We ran PBEsol on the N impurity in a Σ13 [001](510) symmetric tilt boundary of BCC Mo (solute coverage of 1.32 nm⁻²) (remark: the same calculation in r2SCAN missed its lab check) and found that its impurity segregation energy at its preferred segregation site, relative to its preferred site in bulk molybdenum (negative if bound) is -1.93 eV.